DFT results

r²SCAN+rVV10 with HSE06 band edges predicts that the TiS3 (001)/Ca4Bi2O (001) heterointerface has a VBO (film − the substrate) of -1.34 eV and a CBO (film − the substrate) of -1.17 eV.
r²SCAN+rVV10 with dielectric-dependent hybrid r²SCAN band edges gives the AlInAs2 (112) [zincblende (110)]/ZnGeAs2 (110) heterointerface, coincidence cell 2 (remark: not checked against measurements) a VBO (film − the substrate) of -0.28 eV and a CBO (film − the substrate) of 0.33 eV.